We ran r²SCAN+rVV10 on Ta(NtBu)(NMe2)3 adsorbed on hydroxylated α-Al2O3(0001), with 15.3 bridging OH per nm² (not dissociated, surface concentration 0.73E14 cm-2) and found that its shortest bond from adsorbate Ta to surface O is 2.60 angstrom, its shortest O-H···N hydrogen bond length, from surface H to acceptor N is 1.84 angstrom, its maximum adsorption-induced Ta–N bond length change is 0.062 angstrom and its maximum adsorption-induced C–N bond length change is 0.017 angstrom.
When Ta(NMe2)5 adsorbed on Si(100)-(2×1), with one OH and one H on each dimer, and every OH on the same side of the row (not dissociated, surface concentration 0.85E14 cm-2) is calculated with r²SCAN+rVV10, the shortest bond from adsorbate Ta to surface O is 2.55 angstrom, the shortest O-H···N hydrogen bond length, from surface H to acceptor N is 1.69 angstrom, the maximum adsorption-induced Ta–N bond length change is 0.117 angstrom and the maximum adsorption-induced C–N bond length change is 0.021 angstrom.